Crystal & Space group & System & Theory & Remark & Computed band gap [eV] & measured \\
\hline
Zn3In & - & (001) film, about 8 Å thick, with Pb for the outermost In & HSE12s & - & 0.00 & - \\
WTi$_2$VC$_4$ & - & film, in (11$\bar{2}$0) orientation,, thickness ≈ 8 Å & hybrid DFT (HSE06) & - & 0.00 & - \\
Cs2AgNbS4 & Fddd & - & DFT (PBEsol) & - & 2.21 & - \\
NaFeH3 & P63/mmc & (11-20) surface, 7.5 Å film & hybrid DFT (HSE06) & - & 0.00 & - \\
Li$_2$PbGeS$_3$Se & Cm & - & HSE03 & - & 2.57 & - \\
LiYbPb & - & film, in (11$\bar{2}$0) orientation,, approximately 10 Å thick, with Au on the outermost Li sites & hybrid DFT (HSE06) & - & 0.00 & - \\
16H polytype of CdI$_2$ & P6$_3$mc & free-standing 2D crystal, 2L & HSE06+D3 & - & 3.41 & bulk CdI2 (phase not stated): band gap 3.1 eV (bulk) \\
BiGaSnTe & R3m & free-standing 2D crystal, 2L & HSE06+D3(BJ) & - & 0.30 & - \\
Mg$_2$CuInS$_4$(100) slab & I$\bar{4}$2m & 5.6 Å thick & hybrid DFT (HSE06) & - & 2.10 & - \\
Ir$_2$Co$_2$NiAl$_5$ & P2/m & - & HISS & - & 0.00 & - \\
Ti$_5$Te$_4$(110) slab & I4/m & 14.3 Å thick & hybrid DFT (HSE06) & - & 0.00 & - \\
Sn$_3$GeS$_4$Se$_4$ & Pm & - & HSEsol & - & 1.13 & - \\
Fe$_3$Co$_2$ & I4/mmm & - & hybrid DFT (HSE06) & - & 0.00 & - \\
Ta$_3$As(110) slab & I$\bar{4}$ & 14.5 Å thick & hybrid DFT (HSE06) & - & 0.00 & - \\
Sn$_3$AsTe$_2$(001) slab & C2/m & 19.7 Å thick & r2SCAN+rVV10 & - & 0.00 & - \\
In$_2$AlAs$_3$(100) slab & C2 & 12.6 Å thick & DFT (PBEsol) & - & 0.90 & - \\
AcSCl(110) slab & F$\bar{4}$3m & 22.1 Å thick & HISS & - & 4.54 & - \\
FeCoNi$_3$Pt$_3$ & C2/m & - & HISS & - & 0.00 & - \\
Hf$_2$C & P$\bar{3}$m1 & - & DFT (r2SCAN) & - & 0.00 & - \\
TiFe2Rh & - & (110) film, about 8 Å thick & PBEsol+SOC & doubtful & 0.00 & - \\
Zr$_3$C$_2$N(10$\bar{1}$0) slab & P$\bar{3}$m1 & 8.5 Å thick & DFT (PBEsol) & - & 0.00 & - \\
L12 ZrAl$_3$(111) slab & - & 7.1 Å thick & hybrid DFT (HSE06) & - & 0.00 & bulk ZrAl3 (tetragonal, I4/mmm): band gap 0 eV (a metal, no gap) \\
Ba5Mg4Ga & P4/mmm & (110) surface, 8.8 Å film & SG4 & - & 0.00 & - \\
CsVI$_3$(10$\bar{1}$0) slab & P6$_3$/mmc & 13.8 Å thick & hybrid DFT (HSE06) & not the ground state & 3.42 & - \\
Sc$_2$RuSn & P4/mmm & - & DFT (r2SCAN) & - & 0.00 & - \\
Ta2Te3 & C2/m & sheet, 1 layer & rVV10 & - & 0.00 & - \\
HfAg & - & film, in (001) orientation,, approximately 13 Å thick, with Ta on the outermost Hf sites & hybrid DFT (HSE06) & - & 0.00 & - \\
Ba$_2$SnTe$_3$ & C2/c & - & WC & - & 1.80 & - \\
Sc$_3$Ag$_3$Te$_2$Se$_4$ & C2/m & - & evGW0@PBEsol & - & 1.58 & - \\
RuPdGa$_2$ & Fm$\bar{3}$m & - & hybrid DFT (HSE06) & - & 0.00 & - \\
VCr & Fd$\bar{3}$m & - & DFT (PBEsol) & - & 0.00 & - \\
Ta$_3$C$_2$(10$\bar{1}$1) slab & R$\bar{3}$c & 9.0 Å thick & HSE03 & - & 0.00 & - \\